Formula, Space group, Case, Method, Remark, Migration energy (Em) for three-dimensional transport [eV]
silicon (Si), #227, "germanium hopping between interstitial positions, diamond-cubic, q = +2", HSE06, "In r2SCAN, at the highest saddle, a mostly empty level lies below the host's valence edge, so the defect may not quite hold this charge there", 1.39